Formula  Symmetry  Method  Result  experiment
Al3BP4  Cm  r2SCAN  Hill shear modulus 60.87 GPa; Young's modulus (Voigt–Reuss–Hill average) 151.6 GPa; maximum phonon frequency at Γ (simulation cell) 597.4 cm^-1; ΔH_mix relative to BP (P63mc) and AlP (P63mc) 196.5 meV atom⁻¹; Poisson's ratio ν_H in the Hill approximation 0.245; Vickers hardness (empirical model) 9.191 GPa  -
Bi2Mg2Sr  P-3m1  PBEsol  Hill shear modulus 23.65 GPa; Young's modulus (Voigt–Reuss–Hill average) 58.36 GPa; elastic stiffness coefficient c11 70.30 GPa; elastic stiffness coefficient c12 23.33 GPa; elastic stiffness coefficient c13 20.48 GPa  -
LiRhTe2  P-3m1  PET-MAD-S 1.6 (machine-learned potential)  Hill shear modulus 29.35 GPa; Young's modulus (Voigt–Reuss–Hill average) 74.43 GPa; elastic stiffness coefficient c11 117.9 GPa; elastic stiffness coefficient c12 45.81 GPa; elastic stiffness coefficient c13 34.58 GPa; elastic stiffness coefficient c33 55.49 GPa  -
MgSe3TeZn3  Pm  PET-MAD-S 1.6 (machine-learned potential)  Hill shear modulus 24.43 GPa; Young's modulus (Voigt–Reuss–Hill average) 63.46 GPa; Poisson's ratio ν_H in the Hill approximation 0.299; longitudinal acoustic velocity (polycrystalline average) 4.191 km s⁻¹; transverse acoustic velocity v_T in polycrystalline form 2.244 km s⁻¹; Debye characteristic temperature from elastic data 255.1 K  -
GeNV2  P63/mmc  PET-OMat-S (machine-learned potential)  Hill shear modulus 88.80 GPa; Young's modulus (Voigt–Reuss–Hill average) 228.2 GPa; elastic stiffness coefficient c11 275.1 GPa; elastic stiffness coefficient c12 124.6 GPa; elastic stiffness coefficient c13 126.4 GPa; elastic stiffness coefficient c33 285.1 GPa  -
TiRuZnSn  I-4m2  PET-OMAD-S (machine-learned potential)  Hill shear modulus 29.37 GPa; Young's modulus (Voigt–Reuss–Hill average) 82.83 GPa; elastic stiffness coefficient c11 183.0 GPa; elastic stiffness coefficient c12 134.8 GPa; elastic stiffness coefficient c13 140.7 GPa; elastic stiffness coefficient c33 181.0 GPa  -
AuFO2Sr2  R-3m  PET-OMAD-S (machine-learned potential)  Hill shear modulus 11.10 GPa; Young's modulus (Voigt–Reuss–Hill average) 31.23 GPa; elastic stiffness coefficient c11 84.20 GPa; elastic stiffness coefficient c12 66.80 GPa; elastic stiffness coefficient c13 41.64 GPa; elastic stiffness coefficient c33 58.84 GPa  -
BiLu2O6Sc  R3  PBEsol  Hill shear modulus 60.39 GPa; Young's modulus (Voigt–Reuss–Hill average) 159.9 GPa; elastic stiffness coefficient c11 262.8 GPa; elastic stiffness coefficient c12 140.1 GPa; elastic stiffness coefficient c13 106.0 GPa  -
Al3CuGe2Zr3  P-62m  PBEsol  Hill shear modulus 74.31 GPa; Young's modulus (Voigt–Reuss–Hill average) 187.2 GPa; elastic stiffness coefficient c11 210.7 GPa; elastic stiffness coefficient c12 96.24 GPa; elastic stiffness coefficient c13 85.16 GPa; elastic stiffness coefficient c33 215.3 GPa  -
Br6CaInMgNa  R3  MACE-MPA-0 (machine-learned potential)  Hill shear modulus 9.60 GPa; Young's modulus (Voigt–Reuss–Hill average) 25.11 GPa; elastic stiffness coefficient c11 35.67 GPa; elastic stiffness coefficient c12 18.03 GPa; elastic stiffness coefficient c13 14.76 GPa; elastic stiffness coefficient c33 31.00 GPa  -
AgAu3La2  Pmm2  MACE-MPA-0 (machine-learned potential)  Hill shear modulus 11.11 GPa; Young's modulus (Voigt–Reuss–Hill average) 31.53 GPa; Poisson's ratio ν_H in the Hill approximation 0.419; longitudinal acoustic velocity (polycrystalline average) 2.703 km s⁻¹; transverse acoustic velocity v_T in polycrystalline form 1.008 km s⁻¹; Debye characteristic temperature from elastic data 116.9 K  -
Co3Nb2O8  P-1  SevenNet-l3i5 (machine-learned potential)  Hill shear modulus 44.52 GPa; Young's modulus (Voigt–Reuss–Hill average) 119.4 GPa; Poisson's ratio ν_H in the Hill approximation 0.341; longitudinal acoustic velocity (polycrystalline average) 5.811 km s⁻¹; transverse acoustic velocity v_T in polycrystalline form 2.852 km s⁻¹; Debye characteristic temperature from elastic data 423.1 K  -
chalcopyrite copper gallium telluride  -  PET-OMAD-S (machine-learned potential)  Hill shear modulus 22.42 GPa; Young's modulus (Voigt–Reuss–Hill average) 58.98 GPa; elastic stiffness coefficient c11 71.36 GPa; elastic stiffness coefficient c12 44.29 GPa; elastic stiffness coefficient c13 43.94 GPa; elastic stiffness coefficient c33 71.36 GPa  Young's modulus = 60.4 GPa (chalcopyrite, ultrasound)
AgAl2Cu3  P3m1  EAM (force field)  Hill shear modulus 30.26 GPa; Young's modulus (Voigt–Reuss–Hill average) 83.10 GPa; elastic stiffness coefficient c11 163.6 GPa; elastic stiffness coefficient c12 88.17 GPa; elastic stiffness coefficient c13 79.13 GPa; elastic stiffness coefficient c33 161.9 GPa  -
CoGeMnTi  F-43m  GAM  Hill shear modulus 144.7 GPa; Young's modulus (Voigt–Reuss–Hill average) 351.6 GPa; elastic stiffness coefficient c11 374.6 GPa; elastic stiffness coefficient c12 121.1 GPa; elastic stiffness coefficient c44 158.1 GPa; Poisson's ratio ν_H in the Hill approximation 0.215  -
As3BGaIn  Cm  PBEsol  Hill shear modulus 46.64 GPa; Young's modulus (Voigt–Reuss–Hill average) 116.5 GPa; Poisson's ratio ν_H in the Hill approximation 0.249; Vickers hardness (empirical model) 7.043 GPa; longitudinal acoustic velocity (polycrystalline average) 4.991 km s⁻¹  -
MgPdZn2  I4/mmm  PET-MAD-S 1.6 (machine-learned potential)  Hill shear modulus 28.12 GPa; Young's modulus (Voigt–Reuss–Hill average) 76.60 GPa; elastic stiffness coefficient c11 106.8 GPa; elastic stiffness coefficient c12 100.8 GPa; elastic stiffness coefficient c13 70.49 GPa; elastic stiffness coefficient c33 135.1 GPa  -
CaTa2O6  P4/mmm  PBEsol  Hill shear modulus 95.96 GPa; Young's modulus (Voigt–Reuss–Hill average) 250.0 GPa; elastic stiffness coefficient c11 445.9 GPa; elastic stiffness coefficient c12 57.88 GPa; elastic stiffness coefficient c13 107.1 GPa  -
AgInLaPd  R3m  PET-OMat-S (machine-learned potential)  Hill shear modulus 18.30 GPa; Young's modulus (Voigt–Reuss–Hill average) 50.07 GPa; elastic stiffness coefficient c11 95.44 GPa; elastic stiffness coefficient c12 71.72 GPa; elastic stiffness coefficient c13 40.89 GPa; elastic stiffness coefficient c33 83.65 GPa  -
Cl2Te2Zn3  I213  PBEsol+D3  Hill shear modulus 13.56 GPa; Young's modulus (Voigt–Reuss–Hill average) 36.31 GPa; elastic stiffness coefficient c11 58.64 GPa; elastic stiffness coefficient c12 27.09 GPa; elastic stiffness coefficient c44 12.25 GPa  -
Ti2TaGe  Fm-3m  MACE-MPA-0 (machine-learned potential)  Hill shear modulus 53.86 GPa; Young's modulus (Voigt–Reuss–Hill average) 147.7 GPa; elastic stiffness coefficient c11 223.0 GPa; elastic stiffness coefficient c12 174.7 GPa; elastic stiffness coefficient c44 91.35 GPa; Poisson's ratio ν_H in the Hill approximation 0.371  -
Hf2Pt2Sr  I4/mmm  PET-OMat-S (machine-learned potential)  Hill shear modulus 40.09 GPa; Young's modulus (Voigt–Reuss–Hill average) 105.7 GPa; elastic stiffness coefficient c11 159.4 GPa; elastic stiffness coefficient c12 79.04 GPa; elastic stiffness coefficient c13 69.01 GPa; elastic stiffness coefficient c33 126.2 GPa  -
Fr2BaPbF6  R3  PET-MAD-S 1.6 (machine-learned potential)  Hill shear modulus 7.56 GPa; Young's modulus (Voigt–Reuss–Hill average) 21.18 GPa; maximum phonon frequency at Γ (simulation cell) 415.3 cm^-1; Poisson's ratio ν_H in the Hill approximation 0.402; longitudinal acoustic velocity (polycrystalline average) 2.722 km s⁻¹; transverse acoustic velocity v_T in polycrystalline form 1.104 km s⁻¹  -
In4SSeSn2  I-4  PBEsol  Hill shear modulus 15.85 GPa; Young's modulus (Voigt–Reuss–Hill average) 42.12 GPa; maximum phonon frequency at Γ (simulation cell) 220.1 cm^-1; ΔH_mix relative to In2SnSe (I-42d) and In2SnS (I-42d) 1.015 meV atom⁻¹; Poisson's ratio ν_H in the Hill approximation 0.328; longitudinal acoustic velocity (polycrystalline average) 3.417 km s⁻¹  -